Relaxed structures from a DFT study of Be on Al's site at the As core of the 90° Shockley partial in AlAs (F-43m)

They can include metastable forms and reference structures, such as a clean host or a free molecule. Learned potentials proposed many of the starting structures, and made any amorphous part.

The defect in the dipole's cell (Al287As288Be, charge -1), relaxed in r2SCAN:
576
Lattice="19.6482 -19.728 0.0167 22.0094 19.728 -0.0284 0 0 16.0645" pbc="T T T"
As 20.427 -16.855 0.012
Al 22.726 -16.027 0.013
As 15.677 -13.565 0.013
As 22.63 -13.563 0.008
Al 18.001 -12.74 0.013
As 10.992 -10.272 0.025
As 17.977 -10.273 0.008
Al 20.3 -9.453 0.006
As 20.342 -6.989 0.006
As 27.232 -7.001 0.002
Al 22.661 -6.162 0.002
Al 29.542 -6.212 0.023
Al 8.611 -6.124 0.018
As 36.267 -3.784 0.006
As 8.517 -3.668 0.018
As 22.797 -3.697 -0.001
As 29.615 -3.745 0.018
Al 3.806 -2.862 0.011
Al 18.214 -2.87 0
Al 1.081 0.414 0.022
Al 7.927 0.402 0.038
As 35.47 2.818 0.017
As 21.2 2.877 -0.005
Al 23.529 3.716 -0.007
Al 37.792 3.693 -0.005
Al 16.689 3.757 -0.002
As 30.656 6.115 0.041
As 16.755 6.199 0.007
As 23.638 6.174 -0.001
Al 19.051 7.005 0
Al 25.969 6.99 0.006
Al 32.999 6.961 0.015
As 12.155 9.421 -0.011
As 19.066 9.456 0.006
As 26.001 9.454 0.001
Al 14.457 10.219 0.028
Al 21.365 10.289 -0.002
Al 28.329 10.281 0.013
As 21.318 12.748 -0.004
As 28.299 12.746 -0.005
Al 16.716 13.499 0.003
Al 23.626 13.572 -0.011
As 23.505 16.03 -0.021
Al 18.876 16.837 -0.018
As 3.425 -0.416 0.073
Al 30.648 3.63 0.106
As 14.429 12.664 0.075
Al 31.935 -3.004 0.236
Al 13.978 0.614 0.251
As 32.524 -0.612 0.756
Al 11.652 0.604 1.359
As 12.26 -3.576 1.858
As 28.859 -0.473 1.943
As 34.791 -0.55 1.879
Al 24.38 0.429 1.935
As 10.97 2.931 1.92
As 16.968 -16.85 2.023
Al 19.275 -16.023 2.021
As 19.17 -13.562 2.017
As 26.064 -13.526 1.99
Al 14.476 -12.77 2.026
Al 21.48 -12.741 2.015
As 14.476 -10.283 2.015
As 21.451 -10.279 2.011
As 28.338 -10.278 1.996
Al 16.812 -9.452 2.018
Al 23.757 -9.451 2.011
Al 30.653 -9.522 2.009
Al 9.832 -9.4 2.036
As 30.647 -7.088 2.015
As 16.857 -6.98 2.021
As 23.791 -6.992 2.009
As 9.843 -6.906 2.023
Al 19.195 -6.162 2.015
Al 26.101 -6.185 2.006
Al 12.194 -6.06 1.953
As 5.028 -3.669 2.026
As 19.335 -3.698 2.018
As 26.201 -3.722 2
Al 35.152 -2.981 2.031
Al 21.675 -2.86 2.004
Al 28.51 -2.931 2.015
Al 14.704 -2.816 1.986
As 22.029 -0.409 1.986
Al 17.549 0.409 2.032
Al 39.272 0.414 2.013
As 4.224 2.869 1.999
As 17.771 2.87 2.007
As 24.699 2.879 1.992
Al 20.073 3.706 2.008
Al 27.068 3.681 2.004
Al 6.487 3.753 1.963
Al 13.235 3.794 1.97
As 34.154 6.061 2.011
As 13.296 6.23 2.005
As 20.18 6.165 2.009
As 27.145 6.151 2.009
Al 8.713 7.009 1.957
Al 15.604 6.988 2.014
Al 22.489 7.003 2.008
As 15.612 9.431 2.032
As 29.517 9.449 2.022
As 22.521 9.465 2.007
Al 17.906 10.258 2.015
Al 24.839 10.293 2.008
As 17.864 12.709 2.017
As 24.808 12.757 2
Al 20.149 13.562 2.005
Al 27.13 13.595 2.005
As 20.023 16.018 1.998
Al 22.31 16.855 1.986
As 21.963 19.306 1.991
Al 32.938 -6.298 2.124
Al 7.354 -2.791 2.059
As 15.275 -0.421 2.063
Al 4.636 0.422 2.055
Al 34.234 3.548 2.066
Al 29.493 6.961 2.053
As 7.019 -0.343 2.179
As 31.776 2.779 2.156
As 32.904 -3.866 2.265
Al 31.102 0.403 2.464
As 11.796 -0.388 3.675
Al 11.202 -2.76 3.928
As 37.979 -0.393 3.918
Al 27.714 0.416 3.899
Al 9.865 3.782 3.949
As 20.439 -16.854 4.023
Al 22.738 -16.027 4.027
As 15.67 -13.587 4.024
As 22.628 -13.569 4.021
Al 17.993 -12.753 4.022
Al 24.926 -12.745 4.014
As 10.993 -10.278 4.035
As 17.977 -10.285 4.021
As 24.885 -10.292 4.016
Al 20.299 -9.461 4.019
Al 27.189 -9.496 4.008
Al 13.318 -9.403 4.015
As 27.188 -7.055 4.014
As 20.344 -6.997 4.017
As 13.339 -6.911 3.994
Al 29.504 -6.337 4.023
Al 22.66 -6.164 4.014
Al 15.699 -6.123 4.026
Al 8.685 -6.006 4.034
As 29.497 -3.918 4.007
As 36.277 -3.773 4.046
As 15.805 -3.656 4.036
As 22.791 -3.703 4.01
As 8.713 -3.49 4.038
Al 3.786 -2.872 4.024
Al 18.189 -2.852 4.023
Al 25.11 -2.878 4.004
Al 38.498 -2.817 4.001
As 3.435 -0.421 4.017
As 25.41 -0.422 3.976
Al 1.11 0.417 3.998
Al 14.093 0.391 4.037
Al 20.925 0.422 4.027
Be 35.739 0.443 3.954
As 35.458 2.718 4.017
As 28.219 2.841 4.033
As 14.326 2.864 3.964
As 21.214 2.876 4.012
As 7.564 3.013 3.997
Al 16.624 3.687 4.006
Al 23.543 3.712 4.004
Al 37.741 3.664 3.988
As 16.723 6.146 4.02
As 9.857 6.228 3.959
As 23.652 6.177 4.011
Al 12.155 7.014 4.007
Al 19.025 6.974 4.015
Al 25.982 7.003 4.014
Al 33.001 6.954 4.019
As 19.053 9.431 4.018
As 12.149 9.451 4.017
As 26.024 9.476 4.012
Al 14.463 10.21 4.047
Al 21.353 10.274 4.015
Al 28.356 10.322 4.021
As 21.311 12.733 4.009
As 28.36 12.809 4.008
Al 16.719 13.511 4.032
Al 23.616 13.562 4.005
As 23.491 16.018 3.993
As 18.584 -0.41 4.08
As 30.654 6.106 4.082
As 14.448 12.643 4.09
Al 30.637 3.618 4.153
Al 31.711 -3.04 4.262
Al 8.043 0.612 4.271
As 31.205 -0.622 4.797
Al 10.365 0.601 5.381
As 28.893 -0.617 5.778
As 34.868 -0.423 5.817
Al 39.254 0.402 5.89
As 10.98 2.935 5.936
As 16.95 -16.86 6.017
Al 19.264 -16.034 6.028
As 19.162 -13.57 6.032
As 26.063 -13.525 6.037
Al 14.511 -12.73 6.026
Al 21.474 -12.749 6.03
As 14.492 -10.255 6.019
As 21.443 -10.287 6.029
As 28.34 -10.276 6.017
Al 23.749 -9.461 6.021
Al 30.65 -9.5 6.043
Al 9.833 -9.404 6.042
Al 16.826 -9.443 6.026
As 16.87 -6.979 6.021
As 23.776 -7.005 6.024
As 9.842 -6.91 6.039
Al 19.205 -6.162 6.024
Al 26.087 -6.214 6.024
Al 12.191 -6.061 6.022
As 26.164 -3.761 6.021
As 5.005 -3.7 6.024
As 19.344 -3.703 6.02
As 12.25 -3.572 6.023
Al 28.475 -3.036 6.003
Al 21.682 -2.865 6.02
Al 35.129 -2.88 6.017
Al 7.318 -2.808 6.029
As 22.044 -0.418 6.027
Al 24.363 0.44 6.004
As 4.215 2.875 6.024
As 17.747 2.866 6.019
As 24.684 2.889 6.02
Al 13.267 3.725 5.981
Al 20.063 3.695 6.015
Al 27.039 3.704 6.018
Al 34.307 3.669 6.004
Al 6.487 3.753 6.03
As 34.201 6.145 6.022
As 13.291 6.178 6.001
As 20.174 6.158 6.022
As 27.137 6.169 6.029
Al 8.716 7.005 5.979
Al 15.593 6.971 6.03
Al 22.486 6.992 6.018
As 22.518 9.454 6.02
As 29.513 9.464 6.036
Al 17.907 10.242 6.028
Al 24.836 10.28 6.019
As 17.873 12.69 6.026
As 24.798 12.741 6.011
Al 20.15 13.567 6.011
Al 27.118 13.573 6.01
As 20.023 16.027 5.984
Al 22.313 16.862 5.996
As 21.98 19.317 5.968
As 30.647 -7.06 6.052
Al 32.949 -6.284 6.108
Al 14.665 -2.794 6.062
As 6.745 -0.409 6.103
Al 4.469 0.412 6.062
Al 17.381 0.418 6.072
Al 29.482 6.983 6.064
As 15.609 9.418 6.052
As 32.923 -3.845 6.191
As 14.995 -0.348 6.185
As 31.958 2.827 6.169
Al 32.661 0.448 6.455
As 10.22 -0.405 7.681
Al 35.947 0.383 7.84
Al 10.836 -2.785 7.936
Al 27.954 0.419 7.911
As 20.428 -16.855 8.038
Al 22.727 -16.027 8.043
As 15.677 -13.564 8.04
As 22.63 -13.563 8.039
Al 18.002 -12.739 8.041
Al 24.92 -12.703 8.031
As 17.978 -10.273 8.039
As 24.897 -10.252 8.031
Al 20.3 -9.453 8.037
Al 27.209 -9.457 8.024
Al 13.326 -9.429 8.031
As 13.368 -6.954 8.009
As 20.342 -6.988 8.038
As 27.232 -7.002 8.033
Al 22.662 -6.161 8.034
Al 8.611 -6.124 8.05
Al 15.719 -6.149 8.031
As 36.267 -3.785 8.008
As 8.517 -3.668 8.05
As 15.854 -3.691 8.027
As 22.797 -3.696 8.031
As 29.611 -3.747 8.049
Al 3.807 -2.862 8.041
Al 18.214 -2.869 8.032
Al 25.121 -2.863 8.023
As 18.587 -0.426 8.026
As 25.568 -0.417 7.953
As 38.26 -0.431 7.967
Al 1.083 0.414 8.036
Al 20.905 0.424 8.014
As 35.469 2.825 8.033
As 7.627 2.878 8.011
As 21.2 2.877 8.027
As 28.251 2.861 8.004
As 14.405 3.014 8.015
Al 23.529 3.716 8.025
Al 37.793 3.696 8.009
Al 9.883 3.765 7.951
Al 16.689 3.757 8.031
As 9.854 6.209 7.982
As 16.755 6.199 8.039
As 23.638 6.175 8.031
Al 12.16 6.982 8.01
Al 19.051 7.005 8.033
Al 25.969 6.99 8.037
Al 32.997 6.963 8.03
As 12.155 9.422 8.021
As 19.067 9.456 8.038
As 26.001 9.454 8.033
Al 21.365 10.289 8.028
Al 28.329 10.28 8.044
As 21.318 12.748 8.02
As 28.299 12.746 8.027
Al 16.717 13.498 8.024
Al 23.626 13.572 8.02
As 23.506 16.029 8.005
Al 18.876 16.837 8.003
As 10.992 -10.27 8.054
Al 29.542 -6.214 8.053
As 3.426 -0.416 8.101
Al 7.927 0.402 8.07
Al 30.651 3.627 8.12
As 30.657 6.113 8.07
Al 14.457 10.22 8.059
As 14.429 12.666 8.104
Al 31.931 -3.012 8.254
Al 13.978 0.614 8.283
As 32.492 -0.605 8.756
Al 11.652 0.604 9.391
As 34.788 -0.614 9.77
As 12.26 -3.576 9.891
As 16.973 -16.844 10.044
Al 19.286 -16.019 10.048
As 19.172 -13.559 10.047
As 26.064 -13.527 10.022
Al 14.48 -12.765 10.05
Al 21.483 -12.739 10.046
As 14.477 -10.28 10.046
As 21.451 -10.278 10.043
As 28.337 -10.278 10.029
Al 23.758 -9.45 10.043
Al 30.652 -9.524 10.041
Al 16.813 -9.45 10.049
As 30.644 -7.09 10.047
As 23.791 -6.992 10.04
Al 19.196 -6.161 10.047
Al 26.101 -6.185 10.038
Al 12.194 -6.061 9.985
As 26.202 -3.722 10.032
Al 35.154 -3.044 10.043
Al 21.675 -2.86 10.036
Al 28.51 -2.933 10.047
Al 14.704 -2.817 10.018
As 28.86 -0.473 9.974
As 22.029 -0.409 10.019
Al 24.381 0.429 9.966
Al 39.31 0.43 9.993
As 4.224 2.869 10.031
As 10.97 2.931 9.952
As 17.771 2.87 10.039
As 24.7 2.88 10.024
Al 34.207 3.581 10.045
Al 20.073 3.707 10.04
Al 27.069 3.682 10.033
Al 6.487 3.753 9.995
Al 13.235 3.794 10.002
As 34.151 6.081 10.035
As 13.296 6.23 10.037
As 20.18 6.166 10.042
As 27.145 6.152 10.041
Al 8.713 7.008 9.989
Al 15.604 6.989 10.046
Al 22.489 7.003 10.04
As 22.521 9.465 10.039
Al 17.906 10.259 10.046
Al 24.839 10.293 10.04
As 17.863 12.712 10.044
As 24.808 12.757 10.032
Al 20.153 13.552 10.032
Al 27.13 13.595 10.036
As 20.031 16.009 10.016
Al 22.318 16.851 10.013
As 21.982 19.305 10.016
Al 9.832 -9.401 10.066
As 16.858 -6.979 10.053
As 9.843 -6.907 10.055
As 5.027 -3.669 10.057
As 19.335 -3.697 10.051
Al 7.354 -2.791 10.091
As 15.274 -0.421 10.096
Al 4.636 0.422 10.084
Al 17.549 0.409 10.064
Al 29.493 6.961 10.081
As 15.611 9.432 10.063
As 29.517 9.448 10.053
Al 32.935 -6.304 10.154
As 7.018 -0.343 10.21
As 31.771 2.782 10.185
As 32.893 -3.868 10.294
Al 31.098 0.406 10.498
As 11.796 -0.388 11.708
As 38.115 -0.423 11.95
Al 27.713 0.416 11.929
Al 35.736 0.412 11.922
Al 24.926 -12.745 12.047
As 24.885 -10.292 12.048
Al 27.189 -9.496 12.04
Al 13.319 -9.403 12.047
As 27.187 -7.055 12.047
As 20.345 -6.995 12.049
As 13.339 -6.911 12.026
Al 22.662 -6.163 12.047
As 29.496 -3.919 12.04
As 22.792 -3.703 12.042
Al 25.111 -2.878 12.037
Al 11.202 -2.76 11.96
As 3.438 -0.42 12.049
As 25.409 -0.421 12.008
Al 1.115 0.421 12.031
As 14.326 2.864 11.996
As 21.214 2.877 12.044
As 35.45 2.857 12.042
As 7.563 3.012 12.029
Al 16.624 3.687 12.038
Al 23.543 3.713 12.036
Al 37.793 3.695 12.02
Al 9.865 3.782 11.981
As 9.857 6.228 11.991
As 23.652 6.178 12.043
Al 12.155 7.014 12.04
Al 19.025 6.976 12.048
Al 25.983 7.003 12.046
As 12.149 9.451 12.049
As 26.024 9.476 12.044
Al 21.353 10.273 12.047
As 21.311 12.731 12.041
As 28.36 12.809 12.04
Al 23.617 13.561 12.037
As 23.492 16.018 12.025
Al 18.876 16.852 12.017
As 20.439 -16.852 12.056
Al 22.74 -16.027 12.059
As 15.676 -13.568 12.055
As 22.628 -13.569 12.054
Al 18.003 -12.744 12.055
As 10.993 -10.277 12.068
As 17.98 -10.279 12.053
Al 20.302 -9.458 12.051
Al 29.503 -6.339 12.055
Al 15.699 -6.123 12.059
Al 8.685 -6.007 12.067
As 36.279 -3.771 12.08
As 15.805 -3.656 12.068
As 8.713 -3.49 12.071
Al 3.788 -2.872 12.057
Al 18.189 -2.852 12.055
As 18.584 -0.41 12.112
Al 14.093 0.391 12.07
Al 20.925 0.422 12.059
As 28.219 2.841 12.065
As 16.723 6.147 12.052
As 30.652 6.108 12.115
Al 32.996 6.958 12.052
As 19.052 9.433 12.05
Al 14.463 10.209 12.079
Al 28.357 10.322 12.053
As 14.446 12.644 12.122
Al 16.72 13.503 12.064
Al 30.632 3.623 12.184
Al 31.709 -3.043 12.3
Al 8.041 0.612 12.304
As 31.201 -0.622 12.834
Al 10.364 0.601 13.413
As 28.887 -0.618 13.81
As 28.338 -10.278 14.05
Al 28.475 -3.038 14.039
As 34.818 -0.478 13.972
Al 24.363 0.44 14.036
Al 39.289 0.418 13.977
As 10.979 2.935 13.968
Al 13.267 3.725 14.013
Al 20.063 3.695 14.047
As 13.291 6.178 14.034
Al 8.715 7.004 14.012
As 24.798 12.741 14.045
Al 20.154 13.558 14.048
Al 27.118 13.573 14.043
As 20.031 16.018 14.032
Al 22.32 16.858 14.032
As 21.997 19.316 14.006
As 16.954 -16.853 14.059
Al 19.273 -16.03 14.064
As 19.163 -13.567 14.066
As 26.062 -13.526 14.07
Al 14.514 -12.728 14.067
Al 21.476 -12.748 14.064
As 14.492 -10.254 14.052
As 21.443 -10.286 14.062
Al 23.75 -9.461 14.054
Al 30.648 -9.504 14.076
Al 9.834 -9.406 14.077
Al 16.826 -9.442 14.06
As 30.642 -7.065 14.085
As 16.87 -6.979 14.054
As 23.776 -7.005 14.057
As 9.842 -6.911 14.072
Al 32.944 -6.296 14.143
Al 19.205 -6.161 14.057
Al 26.087 -6.214 14.057
Al 12.191 -6.061 14.055
As 26.164 -3.762 14.054
As 5.004 -3.7 14.057
As 19.344 -3.703 14.052
As 12.25 -3.573 14.055
Al 21.682 -2.865 14.053
Al 35.127 -2.94 14.075
Al 7.318 -2.808 14.062
Al 14.665 -2.794 14.095
As 6.744 -0.409 14.136
As 22.045 -0.417 14.059
Al 4.467 0.412 14.098
Al 17.381 0.418 14.104
As 4.214 2.874 14.058
As 17.747 2.866 14.051
As 24.684 2.889 14.051
Al 27.039 3.705 14.052
Al 34.282 3.688 14.094
Al 6.486 3.752 14.063
As 20.174 6.158 14.054
As 27.137 6.169 14.061
As 34.198 6.156 14.061
Al 15.593 6.972 14.062
Al 22.486 6.992 14.051
Al 29.482 6.984 14.099
As 15.608 9.418 14.084
As 22.517 9.455 14.053
As 29.513 9.464 14.069
Al 17.906 10.244 14.061
Al 24.835 10.28 14.052
As 17.871 12.694 14.064
As 32.909 -3.859 14.23
As 14.995 -0.348 14.217
As 31.946 2.828 14.208
Al 32.605 0.446 14.537
As 10.22 -0.405 15.713
Al 27.952 0.419 15.949
As 13.368 -6.955 16.041
Al 10.836 -2.785 15.968
As 25.566 -0.417 15.985
As 38.258 -0.431 16.014
Al 20.905 0.424 16.046
Al 35.938 0.367 15.985
As 7.627 2.878 16.043
As 28.25 2.861 16.038
As 14.405 3.013 16.047
Al 9.883 3.764 15.983
As 9.854 6.209 16.015
Al 12.16 6.981 16.043
Al 24.919 -12.703 16.064
As 24.897 -10.252 16.064
Al 27.209 -9.457 16.058
Al 13.326 -9.43 16.067
Al 15.719 -6.149 16.065
As 15.854 -3.692 16.06
Al 25.121 -2.864 16.056
As 18.587 -0.427 16.058
